Simulation summary

Cs$_2$CeBr$_6$ in P$\bar{3}$1m / r2SCAN+rVV10 / mass density: 3.57 g cm⁻³ / E$_{compound}$ − E$_{competing}$ phases: 119 meV atom⁻¹ / energy of cohesion: 3.52 eV atom⁻¹
KIrS2 in R-3m / r²SCAN / mass density: 6.14 g cm⁻³ / E$_{compound}$ − E$_{competing}$ phases: -48 meV atom⁻¹ / energy of cohesion: 4.35 eV atom⁻¹
Rb$_3$Pd$_2$CuTe$_2$ in Cm, without spin polarization / r²SCAN / mass density: 5.35 g cm⁻³ / energy of cohesion: 3.00 eV atom⁻¹
Nb$_5$GaSn$_2$ in I4/mcm / r²SCAN / mass density: 8.73 g cm⁻³ / E$_{compound}$ − E$_{competing}$ phases: -20 meV atom⁻¹ / energy of cohesion: 5.50 eV atom⁻¹ / N(E$_F$): 0.55 per eV per atom
ScMoC$_2$ in R$\bar{3}$m / r²SCAN / mass density: 6.17 g cm⁻³ / E$_{compound}$ − E$_{competing}$ phases: 17 meV atom⁻¹ / energy of cohesion: 6.67 eV atom⁻¹ / N(E$_F$): 0.43 per eV per atom
lead(II) orthovanadate in R$\bar{3}$m / r²SCAN / mass density: 7.49 g cm⁻³ / E$_{compound}$ − E$_{competing}$ phases: 22 meV atom⁻¹ / energy of cohesion: 5.17 eV atom⁻¹
MgBeCl$_4$ in I$\bar{4}$ / r2SCAN+rVV10 / mass density: 2.06 g cm⁻³ / E$_{compound}$ − E$_{competing}$ phases: 63 meV atom⁻¹ / energy of cohesion: 3.73 eV atom⁻¹
Li$_2$Pt$_2$H$_3$ in Pmmm / r²SCAN / mass density: 10.56 g cm⁻³ / E$_{compound}$ − E$_{competing}$ phases: 20 meV atom⁻¹ / energy of cohesion: 3.54 eV atom⁻¹ / N(E$_F$): 0.16 per eV per atom
Ni$_4$P$_3$S$_5$ in R3 / r²SCAN / mass density: 4.67 g cm⁻³ / E$_{compound}$ − E$_{competing}$ phases: 54 meV atom⁻¹ / energy of cohesion: 4.03 eV atom⁻¹ / N(E$_F$): 0.31 per eV per atom
BaNb$_3$O$_6$ in P$\bar{6}$2m / r2SCAN+rVV10 / mass density: 5.72 g cm⁻³ / E$_{compound}$ − E$_{competing}$ phases: 39 meV atom⁻¹ / energy of cohesion: 6.87 eV atom⁻¹ / N(E$_F$): 0.19 per eV per atom
KBaP in F$\bar{4}$3m / r²SCAN / mass density: 3.09 g cm⁻³ / E$_{compound}$ − E$_{competing}$ phases: 15 meV atom⁻¹ / energy of cohesion: 2.97 eV atom⁻¹
diiridium trisulfide in Pbcn / r²SCAN / mass density: 10.10 g cm⁻³ / E$_{compound}$ − E$_{competing}$ phases: -18 meV atom⁻¹ / energy of cohesion: 5.13 eV atom⁻¹; vs experiment: density = 10.2 g/cm³, cohesive energy = 5.06 eV per atom
Ag$_3$IrNb$_2$S$_6$ in R$\bar{3}$m / r2SCAN+rVV10 / mass density: 6.47 g cm⁻³ / E$_{compound}$ − E$_{competing}$ phases: 33 meV atom⁻¹ / energy of cohesion: 4.83 eV atom⁻¹
SnGeO$_3$ in R$\bar{3}$ / r2SCAN+rVV10 / mass density: 5.44 g cm⁻³ / energy of cohesion: 4.94 eV atom⁻¹
Ga2TeS2 in I41md / r2SCAN+rVV10 / mass density: 4.34 g cm⁻³ / E$_{compound}$ − E$_{competing}$ phases: -18 meV atom⁻¹ / energy of cohesion: 3.63 eV atom⁻¹
YAB (yttrium aluminium borate) / r²SCAN / mass density: 3.75 g cm⁻³ / E$_{compound}$ − E$_{competing}$ phases: -21 meV atom⁻¹ / energy of cohesion: 6.75 eV atom⁻¹; vs experiment: density = 3.7 g/cm³